Simulation summary

Q: What does r²SCAN linear response, mean field give for Cl6Cs2MnNi [P4/mmm]?
A: The T_N^MFA (linear response) is 410 K.